DFT results

We ran DFT (r2SCAN) on Zr27O11 [P321, #150] and found that its formation energy is -1.65 eV per atom.
When Al2SiS2 [R-3m, #166] is calculated with r2SCAN+D4, the formation energy is -0.80 eV per atom.